When BiCeHf6O32Si8 in I-4, no. 82 is calculated with r²SCAN, the shear elastic modulus is 97 GPa and the Young's modulus (Y) is 253 GPa.

We ran r2SCAN+rVV10 on Cd2In2Se5 in P2_1, no. 4 and found that its ΔEf is -0.71 eV per atom.